Computed values

Compound & System & Theory & Remark & Core-level Ta 4f7/2 binding-energy shift (relative to the substrate's own line) [eV] \\
\hline
distorted cubic TaN(100) without adsorbates & surface Ta atom (bonded to 5 N, and to F of the adsorbate; 0.5 Å below the adsorbate-free surface's top heavy atom; one of 4 alike) beside reacted SF4 (split into S (on Ta) and 4 × F (on Ta)), adsorbed at a surface density of 0.65 × 10¹⁴ per cm² & PBEsol ΔSCF on r²SCAN+rVV10 geometries & its lab check passed, but had no case like this; the thin slab distorts; the surface is metastable, as it has a lower form; the slab is probably too thin, so it may be 0.4 eV off; other products may be lower & 0.30 \\